Task: estimate the LAK on r2SCAN geometries result for an O atom (bonded to 1 In and 2 Ga; 2.77 Å from the defect) at an O vacancy holding one H (charge +1; as H on metal; the missing O was bonded to 1 In, 1 Ga and 1 Zn; nearest metals Ga at 2.1 Å, Zn at 2.1 Å, In at 2.7 Å, Ga at 2.7 Å and Zn at 3.1 Å) in amorphous In-Ga-Zn oxide (In:Ga:Zn = 1:4:1) (remark: such values missed their lab check; a learned potential made the glass).
Answer: ¹⁷O quadrupolar coupling constant C_Q 5.04 MHz

Q: What does HSE06 on r2SCAN geometries give for an O atom (bonded to 2 In and 2 Zn; 3.31 Å from the defect) at an O vacancy holding two H (charge +2; as one H on metal and a hydroxyl; the missing O was bonded to 2 In and 2 Zn; nearest metals In at 1.9 Å, Zn at 2.1 Å, Zn at 2.2 Å, Ga at 3.1 Å and In at 3.2 Å) in a-InGaZnO (In:Ga:Zn = 1:1:4) (remark: such values missed their lab check; a learned potential made the glass)?
A: The ¹⁷O quadrupolar coupling constant C_Q is -2.27 MHz.

Task: estimate the r2SCAN meta-GGA result for an O atom (bonded to 3 In and 1 Zn; 2.66 Å from the defect) at an O vacancy with one H 2.3 Å away (charge -1; as H on metal; the missing O was bonded to 2 In and 2 Ga; the metals nearest to the vacant site are In at 1.8 Å, Ga at 2.2 Å, In at 2.4 Å, Ga at 2.4 Å and In at 2.8 Å) in a-InGaZnO (In:Ga:Zn = 3:2:1) (remark: such values missed their lab check; a learned potential made the glass; metals trap two of the electrons, and in HSE06 such forms are almost never as stable as charge +1).
Answer: ¹⁷O quadrupolar coupling constant C_Q 2.91 MHz and electric-field-gradient (EFG) asymmetry η 0.51

Task: estimate the LAK on r2SCAN geometries result for an O atom (bonded to 1 In and 3 Zn; 4.00 Å from the defect) at interstitial H (charge -1; as a hydroxyl; nearest metals In at 2.4 Å, Zn at 2.5 Å, Zn at 2.5 Å, In at 2.6 Å and Zn at 3.4 Å) in amorphous In-Zn oxide (In:Zn = 1:2) (remark: such values missed their lab check; a learned potential made the glass; it may ionize in a larger cell; metals trap two of the electrons, and in HSE06 such forms are almost never as stable as charge +1).
Answer: ¹⁷O quadrupolar coupling constant C_Q 2.49 MHz

Q: What does LAK on r2SCAN geometries give for an O atom (bonded to 1 In and 2 Ga; 3.41 Å from the defect) at an O vacancy holding one H (charge +1; as H on metal; the missing O was bonded to 2 In and 1 Ga; nearest metals Ga at 1.9 Å, In at 2.7 Å, Ga at 3.0 Å, Ga at 3.2 Å and In at 3.2 Å) in amorphous ternary oxide containing indium and gallium in a mole ratio of 1 to 2 (remark: such values missed their lab check; a learned potential made the glass)?
A: The ¹⁷O quadrupolar coupling constant C_Q is 5.18 MHz.

Q: What does HSE06 on r2SCAN geometries give for an O atom (bonded to 3 Ga; 2.74 Å from the defect) at an O vacancy with one H 2.9 Å away (charge -1; as H on metal; the missing O was bonded to 3 Ga; the metals nearest to the vacant site are Ga at 1.3 Å, Ga at 1.6 Å, Ga at 2.6 Å, Ga at 3.5 Å and Ga at 3.5 Å) in Ga<sub>2</sub>O<sub>3</sub> in the amorphous phase (remark: such values missed their lab check; a learned potential made the glass; metals trap two of the electrons)?
A: The ¹⁷O quadrupolar coupling constant C_Q is 6.56 MHz.

Q: What does r2SCAN meta-GGA give for an O atom (bonded to 1 In and 3 Zn; 2.72 Å from the defect) at an O vacancy with one H 2.8 Å away (charge -1; as H on metal; the missing O was bonded to 1 In, 1 Ga and 2 Zn; the metals nearest to the vacant site are Ga at 1.5 Å, In at 1.8 Å, Zn at 2.7 Å, Zn at 2.9 Å and Zn at 3.0 Å) in a-InGaZnO (In:Ga:Zn = 3:1:2) (remark: such values missed their lab check; a learned potential made the glass; it may ionize in a larger cell; metals trap two of the electrons, and in HSE06 such forms are almost never as stable as charge +1)?
A: The ¹⁷O quadrupolar coupling constant C_Q is 3.26 MHz and the electric-field-gradient (EFG) asymmetry η is 0.74.

Task: estimate the r2SCAN meta-GGA result for an O atom (bonded to 1 Ga and 2 Zn; 2.96 Å from the defect) at interstitial H (charge -1; as H on metal; nearest metals Zn at 1.6 Å, Zn at 1.7 Å, Zn at 2.3 Å, Zn at 2.5 Å and Ga at 2.9 Å) in amorphous Ga-Zn oxide (Ga:Zn = 1:2) (remark: such values missed their lab check; a learned potential made the glass; usually not the lowest form at this charge).
Answer: ¹⁷O quadrupolar coupling constant C_Q 3.56 MHz and electric-field-gradient (EFG) asymmetry η 0.83

Q: What does HSE06 on r2SCAN geometries give for an O atom (bonded to 1 In, 1 Ga and 1 Zn at 1.86 to 2.13 Å) in a-InGaZnO (In:Ga:Zn = 2:3:1) (undefected host, quenched structure no. 6) (remark: such values missed their lab check; a learned potential made the glass)?
A: The ¹⁷O quadrupolar coupling constant C_Q is -2.02 MHz.

Task: estimate the r2SCAN meta-GGA result for an O atom (bonded to 3 Ga at 1.84 to 1.91 Å) in amorphous Ga-Zn oxide (Ga:Zn = 2:1) (defect-free, quenched sample 8) (remark: such values missed their lab check; a learned potential made the glass).
Answer: ¹⁷O quadrupolar coupling constant C_Q 5.20 MHz and electric-field-gradient (EFG) asymmetry η 0.51

Task: estimate the HSE06 on r2SCAN geometries result for an O atom (bonded to 1 In and 2 Ga; 3.06 Å from the defect) at an O vacancy holding two H (charge 0; as two H on metals; the missing O was bonded to 1 Ga and 3 Zn; nearest metals Zn at 1.7 Å, Zn at 2.0 Å, Ga at 2.3 Å, Zn at 2.9 Å and Ga at 3.2 Å) in a-InGaZnO (In:Ga:Zn = 1:3:2) (remark: such values missed their lab check; a learned potential made the glass).
Answer: ¹⁷O quadrupolar coupling constant C_Q 4.15 MHz

Q: What does HSE06 on r2SCAN geometries give for an O atom (bonded to 2 In and 2 Zn; 3.29 Å from the defect) at interstitial H (charge +1; as a hydroxyl; nearest metals Zn at 2.3 Å, Zn at 2.5 Å, Zn at 2.5 Å, Zn at 2.6 Å and Ga at 2.8 Å) in a-InGaZnO (In:Ga:Zn = 2:1:3) (remark: such values missed their lab check; a learned potential made the glass)?
A: The ¹⁷O quadrupolar coupling constant C_Q is -2.72 MHz.

Q: What does r2SCAN meta-GGA give for an O atom (bonded to 2 In and 1 Zn at 1.93 to 2.20 Å) in a-InGaZnO (In:Ga:Zn = 2:1:2) (undefected host, quenched structure no. 6) (remark: such values missed their lab check; a learned potential made the glass)?
A: The ¹⁷O quadrupolar coupling constant C_Q is 5.64 MHz and the electric-field-gradient (EFG) asymmetry η is 0.52.

Task: estimate the HSE06 on r2SCAN geometries result for an O atom (bonded to 2 In and 1 Ga; 3.05 Å from the defect) at an O vacancy holding two H (charge 0; as two H on metals; the missing O was bonded to 1 In and 2 Ga; nearest metals Ga at 2.0 Å, Ga at 2.1 Å, In at 2.4 Å, In at 2.9 Å and Ga at 3.6 Å) in amorphous ternary oxide containing indium and gallium in a mole ratio of 2 to 1 (remark: such values missed their lab check; a learned potential made the glass).
Answer: ¹⁷O quadrupolar coupling constant C_Q 4.85 MHz

Task: estimate the HSE06 on r2SCAN geometries result for an O atom (bonded to 2 In and 1 Zn; 2.08 Å from the defect) at an O vacancy with one H 3.7 Å away (charge -1; as H on metal; the missing O was bonded to 1 In and 2 Zn; the metals nearest to the vacant site are In at 1.7 Å, Zn at 1.8 Å, Zn at 1.9 Å, Zn at 2.5 Å and Zn at 3.2 Å) in underdense amorphous InGaZnO<sub>4</sub> of density 5.24 g/cm³ (remark: such values missed their lab check; a learned potential made the glass; metals trap two of the electrons, and in HSE06 such forms are almost never as stable as charge +1).
Answer: ¹⁷O quadrupolar coupling constant C_Q 3.04 MHz

Q: What does LAK on r2SCAN geometries give for an O atom (bonded to 3 In and 1 Zn; 2.83 Å from the defect) at interstitial H (charge -1; as H on metal; nearest metals In at 2.0 Å, In at 2.0 Å, Zn at 2.6 Å, Zn at 3.0 Å and Ga at 3.2 Å) in a-InGaZnO (In:Ga:Zn = 5:1:3) (remark: such values missed their lab check; a learned potential made the glass; usually not the lowest form at this charge)?
A: The ¹⁷O quadrupolar coupling constant C_Q is -1.52 MHz.